Calculated properties

gas-phase dissociation RuMeF3 → RuMeF2 + F; ωB97M-V//ωB97X-D3(BJ) (remark: not checked against measurements; a ground state's spin is unsure); bond dissociation energy (BDE) at 0 K 3.24 eV